Simulation summary

Task: estimate the rev-vdW-DF2 result for La₂YTl₃S₃TeSe₂ [P1, no. 1].
Answer: hole mass (harmonic mean over directions) 0.359 m_e and energy of mixing from La3Tl3S3TeSe2 and Y3Tl3S3TeSe2 in the Cm structure 5.346 meV/atom

Task: estimate the DFT (PBEsol) result for Rb2CdF2I2 [I4/mmm] (remark: doubtful).
Answer: hole mass (harmonic mean over directions) 1.548 m_e

Q: What does WC give for Cs₂AuCl [R3̄m, no. 166] (remark: doubtful)?
A: The hole mass (harmonic mean over directions) is 3.167 m_e.

Q: What does DFT (PBEsol) give for PbHg₃S₄ [I4̄2m, no. 121]?
A: The hole mass (harmonic mean over directions) is 1.242 m_e, the shear modulus (Hill average) is 5.88 GPa, the Young's modulus (Hill average) is 17.02 GPa, the elastic constant C11 is 61.46 GPa and the elastic constant C12 is 50.13 GPa.

Q: What does AK13 give for BaSrFeTaO6 [F-43m] (remark: not the ground state; doubtful)?
A: The hole mass (harmonic mean over directions) is 0.712 m_e.

Task: estimate the r2SCAN meta-GGA result for MgCu₂GeTeSe₃ [Cm, no. 8].
Answer: hole mass (harmonic mean over directions) 0.242 m_e, highest zone-centre vibration of the computed cell 284.7 cm⁻¹ and energy of mixing from MgCu2GeSe4 and MgCu2GeTe4 in the I-42m structure 11.06 meV/atom

Task: estimate the r²SCAN+rVV10 result for ordered Zn₂Ta₀.₅Nb₀.₅N₃ [C2, no. 5].
Answer: hole mass (harmonic mean over directions) 0.733 m_e

Q: What does SG4 give for Ba₆ZrTe₃Se₅ [Fmm2, no. 42]?
A: The hole mass (harmonic mean over directions) is 0.516 m_e.

Task: estimate the r2SCAN meta-GGA result for Cu₂CaGeTe₄ [I4̄2m, no. 121] (remark: doubtful).
Answer: hole mass (harmonic mean over directions) 0.467 m_e

Q: What does GLLB-SC give for BeCdSSe [Pmm2, no. 25]?
A: The hole mass (harmonic mean over directions) is 0.430 m_e.

Task: estimate the rSCAN result for CsRb2Au3 [P4/mmm].
Answer: hole mass (harmonic mean over directions) 0.185 m_e

Task: estimate the r²SCAN+D3(BJ) result for LaLiOSe [P4/nmm, no. 129].
Answer: hole mass (harmonic mean over directions) 0.647 m_e